DFT results

r2SCAN gives HfTiSn in P4/nmm, #129 a Ti spin moment magnitude (with SOC) of 0.82 μB.
r2SCAN gives GdPS in Pnma, #62 an avg. Bader vol. (Gd) of 16.1 Å³, an avg. Bader vol. (P) of 21.1 Å³ and an avg. Bader vol. (S) of 24.5 Å³.
r2SCAN predicts that Ac(OH)2Cl in P21/m, #11 has a cell volume per atom of 14.6 Å^3/atom.
HSE06 gives C20H18N4 in P-1, #2 a theoretical band gap of 2.80 eV.
r2SCAN predicts that RhPtGa2 in P4/mmm, #123 has an ε_2 at 0.5 eV excluding the intraband (Drude) term of 24, an ε_2 at 0.75 eV excluding the intraband (Drude) term of 15, an ε_2 at 1 eV excluding the intraband (Drude) term of 21, an ε_2 at 1.25 eV excluding the intraband (Drude) term of 15, an ε_2 at 1.5 eV excluding the intraband (Drude) term of 13 and an ε_2 at 2 eV excluding the intraband (Drude) term of 12.
r2SCAN+rVV10 predicts that Sr5As4 in Cmce, #64 has a convex hull distance ΔE_hull of 0.0 meV atom⁻¹, a cohesive energy (E_coh) of 3.80 eV per atom and a density ρ of 4.61 g/cm³.
r2SCAN+rVV10 predicts that C19H17NS in P-1 has a per-atom electron population of the occupied C(2p) states of 2.9, a band center ε_2p − E_VBM of occupied C states of -4.30 eV, a per-atom electron population of the occupied H(1s) states of 0.7, a band center ε_1s − E_VBM of occupied H states of -5.28 eV, a per-atom electron population of the occupied N(2p) states of 3.6 and a band center ε_2p − E_VBM of occupied N states of -3.06 eV.
r2SCAN+rVV10 gives CaPaBr6 in C2/m a VB effective density of states at 300 K of 2.5e+21 per cm³, a splitting between the top valence band and the next same-spin band of 2.11 eV and an absolute energy difference between the majority- and minority-spin VBMs of 2.14 eV.